First-principles data

CsKScInCl6 (R3) by PBEsol → formation enthalpy -1.88 eV atom⁻¹
In3GaAl2Sb6 (P3m1) by PET-MAD-S 1.6+D3(BJ) (machine-learned potential) → formation enthalpy -0.19 eV atom⁻¹